Computed values

Task: estimate the GGA-PBE result for AlTlF4 in I-42m, No. 121.
Answer: net magnetic moment μ 0.00 μB per atom

Task: estimate the HSE06 hybrid DFT result for TaAgTl2S4 in C2, No. 5.
Answer: calculated Eg 2.53 eV

Task: estimate the GGA-PBE result for CeIr2B2 in Fddd.
Answer: G 54.2 GPa and E-modulus 149 GPa

Q: What does diffusion Monte Carlo on cohesion (with LDA's fixed nodes) give for AlRbF4 in P4/mbm, No. 127?
A: The atomisation energy per atom calculated with diffusion QMC is 5.00 eV/atom.

Task: estimate the HSE06 hybrid DFT result for Cs6PtSeI2 in P4/nmm.
Answer: calculated min. direct gap 2.57 eV

Q: What does r2SCAN+D4 give for GeSb2O6 in P312, No. 149?
A: The calculated Eg is 2.12 eV.

Task: estimate the GGA-PBE result for Rh2CoMg in Fm-3m, No. 225.
Answer: maximum local moment m_max 2.22 μ_B, μ0M 0.75 T, magnitude of the spin polarization at the Fermi level 81 % and energy of the lowest non-ferromagnetic order relative to the ferromagnetic state 46 meV per magnetic atom

Task: estimate the HSE06 hybrid DFT result for ZrPbBaO4 in Cm, No. 8.
Answer: calculated min. direct gap 3.27 eV, crystallographic density Dx 7.23 g/cm3 and energy above the convex hull of competing phases 123 meV/atom

Q: What does HSE06 hybrid DFT give for BiLi2K in Pmmn, No. 59?
A: The net magnetic moment μ is 0.00 μB per atom.

Q: What does r2SCAN+rVV10 give for Mn4NiLi3O8 in R-3m, No. 166?
A: The net magnetic moment μ is 0.56 μB per atom.

Task: estimate the HSE06 hybrid DFT result for NH4Sn2I5 in I222, No. 23.
Answer: calculated min. direct gap 1.05 eV

Q: What does r2SCAN+U give for Mn3LiO6 in P2/m, No. 10?
A: The crystallographic density Dx is 3.66 g/cm3.